HCOOH adsorbed on Ru(0001) precovered with 1.3 (Cp) per nm², 1.59 nm² cell by r²SCAN+rVV10//rev-vdW-DF2 (remark: the same calculation in rev-vdW-DF2 missed its lab check on clean surfaces; the clean surface's cell may differ in width) → adsorption energy difference from the bare surface (positive if weaker) 0.01 eV